Calculated properties

At the PBE level, ordered InAs₀.₄Sb₀.₆ in R3m shows a ΔEf of -0.15 eV atom⁻¹. According to PBEsol, AuZnAl in F4̄3m has an electronic density of states near the Fermi level (within about 0.2 eV) of 0.338 states/eV per atom, an average Fermi velocity of 12.02 10⁵ m/s, an arithmetic mean of the Voigt and Reuss shear moduli of 17.15 GPa, a Young's modulus (Voigt–Reuss–Hill average) of 48.83 GPa, an elastic stiffness c11 of 121.7 GPa and an elastic stiffness c12 of 99.13 GPa.